formula & theory & remark & result \\
\hline
Hf3Ga on amorphous HfO2 & r²SCAN & a learned potential made the glass & work function of the metal surface exposed by separating the interface 3.565 eV; work of separation with slabs frozen at the interface geometry 3.644 J m-2 \\
trigonal Hf$_{2}$N$_{2}$S (0001) on top of cubic BP (110) & r²SCAN+rVV10 with HSE06 band edges & - & valence-band offset (Hf$_{2}$N$_{2}$S minus BP) -1.10 eV; conduction-band offset (Hf$_{2}$N$_{2}$S minus BP) -1.30 eV \\
zinc-blende ZnTe (110) on top of tetragonal InGaAs$_{2}$ (112) [zincblende (110)], lattice match 2 & r²SCAN+rVV10 & not checked against measurements & valence-band offset (ZnTe minus InGaAs$_{2}$) -0.12 eV; conduction-band offset (ZnTe minus InGaAs$_{2}$) 1.23 eV \\
HfN (100)/1L-HfSe$_{2}$ contact & r²SCAN+rVV10 & - & unrelaxed interfacial cleavage energy 1.708 J m-2; out-of-plane spacing between the 2D layer and the electrode 2.755 angstrom; contact work function 2.288 eV; change in vacuum level upon adsorption of the 2D material 2.432 eV \\
Ru(0001) on MgWO4(010) (wolframite structure) & r²SCAN+rVV10 & - & vertical distance across the interface 2.04 angstrom \\
KTa$_{0.25}$Nb$_{0.75}$O$_{3}$/PbTiO$_{3}$ heterostructure on a (001) KTa$_{0.25}$Nb$_{0.75}$O$_{3}$ substrate & a dielectric-dependent hybrid + SOC & this method failed a lab check: barrier for electrons & conduction-band offset (PbTiO$_{3}$ minus KTa$_{0.25}$Nb$_{0.75}$O$_{3}$) 0.395 eV \\
hexagonal PtSn (10$\bar{1}$0) deposited on tetragonal HfSiS (001) & r²SCAN+rVV10 & - & interface separation energy 0.48 J m-2; closest atomic contact across the interface 2.64 angstrom; CPD -0.13 eV \\
RuB2 on InP(001) & r²SCAN & - & interfacial energy 1.33 J m-2 \\
amorphous La0.6Ga0.4O1.5 on 4H-SiC & r²SCAN with hybrid band edges & a learned potential made the glass; this method failed a lab check: barrier for electrons & conduction-band offset (La$_{0.6}$Ga$_{0.4}$O$_{1.5}$ minus 4H-SiC) 0.295 eV \\
hexagonal InN (11$\bar{2}$0) deposited on zinc-blende AlSb (110) & r²SCAN+rVV10 & - & interface separation energy 1.67 J m-2; closest atomic contact across the interface 1.78 angstrom; interface dipole -0.18 eV \\
tetragonal NbAs (103) deposited on pyrochlore La$_{2}$Zr$_{2}$O$_{7}$ (110) & r²SCAN+rVV10 & - & closest atomic contact across the interface 1.85 angstrom; interface dipole 1.69 eV \\
crystalline TiWN2 on amorphous HfSiO4 & r²SCAN with HSE06 band edges & a learned potential made the glass; doubtful & E$_{F}$ − E$_{v}$ at the interface 5.057 eV \\